DFT results

formula	symmetry	system	method	remark	result
ScAl₃	Pm3̄m, no. 221	Zr in solid solution, chemical potentials bounded by the elemental phases or spontaneous vacancy formation, competing compounds not considered	DFT-r2SCAN	this method missed its lab check; this route is in doubt	equilibrium activation energy of diffusion by Al vacancies, from its most stable site (Al-rich) 5.88 eV; equilibrium activation energy of diffusion by Al vacancies, from its most stable site (Sc-rich) 2.60 eV
Ni2Al3	P-3m1	dissolved Pt, rich limits set by the pure elements or spontaneous vacancies, ignoring other compounds	PBEsol on r2SCAN geometries	the same calculation in r2SCAN missed its lab check; this route is in doubt	equilibrium activation energy of diffusion by Al vacancies, from its most stable site (Ni-rich) 3.20 eV; equilibrium activation energy of diffusion by Al vacancies, from its most stable site (Al-rich) 6.82 eV
NiAl	Pm-3m	dissolved Ca, rich limits set by the pure elements or spontaneous vacancies, ignoring other compounds	optB86b-vdW on r2SCAN geometries	the same calculation in r2SCAN missed its lab check	equilibrium activation energy of diffusion by Al vacancies, from its most stable site (Ni-rich) 2.32 eV; equilibrium activation energy of diffusion by Al vacancies, from its most stable site (Al-rich) 3.38 eV
RhAl	Pm-3m	dissolved Zn, rich limits set by the pure elements or spontaneous vacancies, ignoring other compounds	DFT-r2SCAN	this method missed its lab check	equilibrium activation energy of diffusion by Al vacancies, from its most stable site (Rh-rich) 2.25 eV; equilibrium activation energy of diffusion by Al vacancies, from its most stable site (Al-rich) 4.04 eV